Q: What does DFT (r2SCAN) give for O-site N (NO) (2-fold site) in Ca3Ga2O6 in I4/mmm (16.7% N)?
A: The calculated largest energy gap near the Fermi level is 1.487 eV and the calculated HOMO-LUMO gap is 0.000 eV.